First-principles data

DFT (PBEsol) gives ZnMnSb2 [P4/nmm] (remark: not the ground state) a total magnetic moment per atom of 0.00 μB/atom.